Computed values

We ran rev-vdW-DF2 on the band of the symmetric Mo-O stretch of O bonded to Mo and Zr (one mode per cell) at the reacting site after the step O-H* + MoO2Cl2 → O-MoO2Cl* + HCl on (-111) facet of monoclinic ZrO2 hydroxylated to 4.5 bridging OH sites per nm² (A_cell = 1.3 nm²) (remark: such values missed their lab check in r2SCAN+rVV10; the product may have lower forms) and found that its band position (harmonic approximation) is 850 cm-1.

When the point defect Bi_Se in MgZn7Se8 in F-43m, #216 (ordered alloy, 16e site, 4 Zn neighbours at a mean 2.47 Å) is calculated with DD-RSH-CAM (remark: this method missed its lab check on levels), the E_ZPL (hole capture, initial charge -1) is 1.67 eV, the lattice reorganization energy λ (h⁺ capture, initial q = -1) is 0.39 eV, the average phonon energy ⟨ħω⟩ for hole trapping at a defect of charge -1 is 23 meV, the Huang–Rhys factor S (lower bound, hole capture, q = -1) is 16.8, the ΔEb (classical, nonradiative hole capture, q = -1) is 1.06 eV and the PL peak position for radiative hole capture by the -1 charge state is 1.28 eV.

We ran HSE on Al on Si's site next to a vacancy of C in 4H-SiC in P63mc (in its lowest form at each charge) (remark: not checked against measurements) and found that its P_min (q = +1, EF at VBM), lowest principal value of the elastic dipole tensor Pij (P > 0 for expansion) is -0.9 eV, its intermediate principal value of the elastic dipole tensor (positive = expansive) for charge state +1, Fermi level at the VBM is 4.7 eV and its elastic dipole tensor, max. principal value (q = +1, EF at VBM, > 0 for expansion) is 4.7 eV.

We ran r²SCAN+rVV10 on atomic Ag on a single SnS2 sheet (1T polytype, isolated adatom) (remark: this method missed its lab check on metal adatoms; may depend on the cell and k-mesh) and found that its Ead, free-atom reference (negative for exothermic adsorption) is -1.759 eV.